With DFT (r2SCAN), we obtain for hexagonal Pd<sub>6</sub>Sn<sub>2</sub>As [P-62m, No. 189] a resistivity times mean free path along worst axis of 23.9 ×10⁻¹⁶ Ω m². With DFT (r2SCAN), we obtain for tetragonal MgZrAs [P4/nmm, No. 129] a resistivity times mean free path along worst axis of 21.0 ×10⁻¹⁶ Ω m². With DFT (r2SCAN), we obtain for Pd2ZrAl [P63/mmc] a resistivity times mean free path along worst axis of 15.4 ×10⁻¹⁶ Ω m². With DFT (r2SCAN), we obtain for orthorhombic SrZnGa [Imm2, No. 44] a resistivity times mean free path along worst axis of 27.0 ×10⁻¹⁶ Ω m². Calculations on Zr4Nb2Ga3C3 [C2/c] with DFT (r2SCAN) yield a resistivity times mean free path along worst axis of 38.6 ×10⁻¹⁶ Ω m². With DFT (r2SCAN), we obtain for monoclinic NaTi<sub>5</sub>Se<sub>8</sub> [C2/m, No. 12] a resistivity times mean free path along worst axis of 215 ×10⁻¹⁶ Ω m² and a spin polarisation of current of -16 %. With DFT (r2SCAN), we obtain for Ti4TaIr5 [P4/mmm] a resistivity times mean free path along worst axis of 13.0 ×10⁻¹⁶ Ω m². With DFT (r2SCAN), we obtain for monoclinic Cu<sub>3</sub>SnSeS<sub>3</sub> [Cm, No. 8] a resistivity times mean free path along worst axis of 23.3 ×10⁻¹⁶ Ω m². Calculations on orthorhombic Ti<sub>5</sub>CrRu<sub>6</sub> [Immm, No. 71] with DFT (r2SCAN) yield a resistivity times mean free path along worst axis of 28.9 ×10⁻¹⁶ Ω m² and a spin polarisation of current of -36 %. With DFT (r2SCAN), we obtain for monoclinic Sr<sub>4</sub>Pd<sub>2</sub>Ag<sub>5</sub> [P2/m, No. 10] a resistivity times mean free path along worst axis of 26.3 ×10⁻¹⁶ Ω m². Calculations on tetragonal LaZnSi<sub>2</sub> [I4<sub>1</sub>/amd, No. 141] with DFT (r2SCAN) yield a resistivity times mean free path along worst axis of 39.0 ×10⁻¹⁶ Ω m². Calculations on LaPt2Ga [P63/mmc] with DFT (r2SCAN) yield a resistivity times mean free path along worst axis of 18.7 ×10⁻¹⁶ Ω m².